compound & space group & system & theory & volume [Å³ per atom] \\
\hline
Y2Ru3Cu & R-3m, no. 166 & - & PBEsol & 16.9 \\
Al4SnGeTe2 & I-4, no. 82 & uniaxial [110] strain of -2.4% & r2SCAN & 28.1 \\
CaCoAgSi2 & I-4m2, no. 119 & - & PBEsol & 16.5 \\
Ti2IrSi2 & P4/mbm, no. 127 & - & SevenNet-0 (machine-learned potential) & 14.8 \\